First-principles data

crystal, space group, functional, elastic stiffness coefficient c13 [GPa], elastic stiffness coefficient c33 [GPa], elastic stiffness coefficient c44 [GPa], ν (Hill average), vL (polycrystal) [km/s], transverse sound velocity vt of the polycrystalline aggregate [km/s]
In2Te5, I4/m, DFT-LDA, 11.40, 60.96, 14.32, 0.220, 2.755, 1.650
AgScS2, P3m1, r2SCAN meta-GGA, 55.97, 123.1, 10.20, 0.374, 4.857, 2.176
RbK2I3, "P-3m1, trigonal", DFT (PBEsol), 9.64, 16.22, 9.60, 0.288, 2.409, 1.315
ZrRh2Li, "P4/mmm, tetragonal", HSE06 hybrid DFT, 131.3, 233.5, 67.81, 0.320, 5.274, 2.715
Sc2SnSe, R-3m, DFT (PBEsol), 76.37, 113.4, 46.59, 0.389, 4.324, 1.841
RbPbIrH6, P3m1, DFT (PBEsol), 7.43, 21.07, 5.71, 0.281, 2.235, 1.234
LiLa2CuO2Se2, "P-4m2, tetragonal", DFT (PBEsol), 50.20, 92.09, 41.68, 0.258, 4.605, 2.630
CaYZn, "I4mm, tetragonal", HSE06 hybrid DFT, 22.11, 61.63, 29.03, 0.202, 4.389, 2.681